First-principles data

B2 AlIr, Pd at the Ir position (PdIr), 1 in 16 / r²SCAN+SOC / density of states N(E) averaged over approximately E$_{F}$ ± 0.4 eV: 0.314 states/eV per atom
tetragonal AgAuPdSc [No. 119] / HSEsol / density of states N(E) averaged over approximately E$_{F}$ ± 0.4 eV: 0.326 states/eV per atom
MnAl5 [P21/m] / LDA / density of states N(E) averaged over approximately E$_{F}$ ± 0.4 eV: 0.574 states/eV per atom
Hf2AsP [R-3m], Ta substituting for Hf, 1 in 32 / PBEsol / density of states N(E) averaged over approximately E$_{F}$ ± 0.4 eV: 0.393 states/eV per atom
rhombohedral Ga$_{3}$Ag$_{3}$Mg [No. 166] / r²SCAN+SOC / density of states N(E) averaged over approximately E$_{F}$ ± 0.4 eV: 0.296 states/eV per atom
monoclinic Pd$_{4}$Sc$_{5}$Ge$_{6}$ [No. 12], neutral Pd vacancy (VPd), 30-atom cell / PBEsol / density of states N(E) averaged over approximately E$_{F}$ ± 0.4 eV: 0.375 states/eV per atom
rhombohedral V$_{2}$Zr$_{2}$HfN$_{5}$ [No. 166], neutral N vacancy ($\mathrm{Vac_{N}}$) (next to 3 Hf and 3 V), 40-atom cell / r2SCAN / density of states N(E) averaged over approximately E$_{F}$ ± 0.4 eV: 0.503 states/eV per atom / spin polarization near E$_{F}$: 41.91 % / M$_{tot}$ per cell: 13.55 μ_B / largest atomic spin magnetic moment: 1.682 μ_B
Nb8Ir [Fmmm], neutral Nb-on-Ir antisite, 36-atom cell / r²SCAN+D3(BJ)-ATM / density of states N(E) averaged over approximately E$_{F}$ ± 0.4 eV: 0.958 states/eV per atom
tetragonal AgRuY$_{2}$C [No. 123], Pt at the Ag position (PtAg), 1 in 6 / r²SCAN+SOC / density of states N(E) averaged over approximately E$_{F}$ ± 0.4 eV: 0.461 states/eV per atom
rhombohedral Al$_{6}$Ni [No. 148] / HSE06 / density of states N(E) averaged over approximately E$_{F}$ ± 0.4 eV: 0.304 states/eV per atom
tetragonal Ni$_{2}$PtCo$_{3}$Fe$_{6}$ [No. 123], Zn at the Fe position (ZnFe) (site 2 of 3), 8.33% Zn / PBEsol / density of states N(E) averaged over approximately E$_{F}$ ± 0.4 eV: 0.951 states/eV per atom / spin polarization near E$_{F}$: -55.93 % / M$_{tot}$ per cell: 42.33 μ_B / largest atomic spin magnetic moment: 2.816 μ_B
monoclinic InRh$_{4}$Ti$_{3}$ [No. 12] / HISS / density of states N(E) averaged over approximately E$_{F}$ ± 0.4 eV: 0.419 states/eV per atom
monoclinic Zn$_{5}$PtY$_{2}$ [No. 11], neutral Zn on the Pt site (ZnPt), 32-atom cell / r²SCAN+D3(BJ)-ATM+SOC / density of states N(E) averaged over approximately E$_{F}$ ± 0.4 eV: 0.473 states/eV per atom
SrHfIr2Al [I-4m2] / r²SCAN+SOC / density of states N(E) averaged over approximately E$_{F}$ ± 0.4 eV: 0.496 states/eV per atom
Sc2Ir6B [Fm-3m], Nb substituting for Sc, 1 in 8 / r²SCAN+SOC / density of states N(E) averaged over approximately E$_{F}$ ± 0.4 eV: 0.415 states/eV per atom
AgCu [R-3m], Ni substituting for Cu (site 2 of 3), 20% Ni / r²SCAN+rVV10 / density of states N(E) averaged over approximately E$_{F}$ ± 0.4 eV: 0.407 states/eV per atom / spin polarization near E$_{F}$: -25.67 % / M$_{tot}$ per cell: 0.449 μ_B / largest atomic spin magnetic moment: 0.503 μ_B